First-principles data

Compound  Space group  Case  Functional  Remark  Result
LuZr2As3  P-3m1  -  r2SCAN meta-GGA  -  magnetic moment 0.00 μB/atom
CaIn2Se4  R-3m  temperature: 300, doping: 20  r2SCAN meta-GGA  -  Fermi surface complexity factor at 300 K for an electron concentration of 10²⁰ cm⁻³ 0.7; n-type power factor anisotropy at 300 K (best-axis peak over worst-axis value at the same doping) 1.4; Fermi surface complexity factor at 300 K for a hole concentration of 10²⁰ cm⁻³ 0.6; best-to-worst-axis S²σ ratio at 300 K, at the hole concentration that maximizes the best-axis S²σ 245.8
TaPd3H  I4mm  -  r2SCAN meta-GGA  -  calculated VBM–CBM gap 0.00 eV
LiRhZnGe  F-43m  -  r2SCAN+rVV10  -  incompressibility 130 GPa
Mg3InTe4  R-3m  -  r2SCAN meta-GGA  -  ΔEf -0.82 eV atom⁻¹
LuAlS3  P-3m1  -  r2SCAN+rVV10  -  magnetic moment 0.00 μB/atom
ScHfAsP  R3m  -  r2SCAN+rVV10  -  ΔEf -1.50 eV atom⁻¹
Gd2IrTe  P21/m  -  r2SCAN+rVV10  -  ΔEf -1.20 eV atom⁻¹
La4CuAl3O12  R-3c  neutral O-site vacancy (V_O), O-rich chemical potentials  r2SCAN meta-GGA  -  E_form 2.55 eV
YAl3C3  R3m  -  HSE06 hybrid DFT  -  calculated VBM–CBM gap 1.26 eV
Ba22PbHgW8O48  P-1  -  r2SCANh  -  calculated VBM–CBM gap 3.53 eV
ordered AlSb0.5As0.5  P3m1  -  G0W0 with spin-orbit coupling  -  calculated VBM–CBM gap 1.14 eV
VSiO(PO4)2  P4/ncc  -  r2SCAN+U  -  crystal density 3.04 g/cm^3; energy above the lowest-energy combination of other phases 6 meV per atom
Ba6Ge5N2  Pmmn  -  HSE06 hybrid DFT  -  calculated VBM–CBM gap 0.00 eV
Sr2ZrTaO6  P21/c  -  r2SCAN meta-GGA  -  modulus of rigidity 77 GPa; modulus of elasticity 202 GPa
In6Al29P36H3  P3m1  -  r2SCAN meta-GGA  -  ΔEf -0.62 eV atom⁻¹
B6O3N4  P31m  -  r2SCAN meta-GGA  -  modulus of rigidity 71 GPa; modulus of elasticity 172 GPa
Zr2BC  R-3m  -  r2SCAN meta-GGA  with most of the surface rearranged  mean specific surface energy of the Wulff polyhedron 1.80 J/m2; area fraction of the dominant facet family in the Wulff shape 41 %; flatness of the Wulff construction 1.07; Wulff shape elongation 1; sphericity (Wulff construction) 0.94; E_form (5 nm NP) -0.521 eV atom⁻¹
Hg3Pd2Ir3Te6  Cmcm  -  r2SCAN meta-GGA  -  atomic volume 24.2 Å³ per atom
Na2Nb4O5Cl2  I4/mmm  -  r2SCAN meta-GGA  -  modulus of rigidity 55 GPa; modulus of elasticity 136 GPa
Hf6Pd16Al7 (100) surface  Fm-3m  -  r2SCAN meta-GGA  -  surface formation energy 1.84 J/m2
CsHfZrTi4GaSi9Te2  Pm  -  r2SCAN+rVV10  -  incompressibility 97 GPa
BaGa2Te4  Fddd  -  r2SCAN+rVV10  -  modulus of rigidity 15 GPa; modulus of elasticity 38 GPa
schafarzikite-type MgSb2O4  -  -  r2SCAN meta-GGA  -  magnetic moment 0.00 μB/atom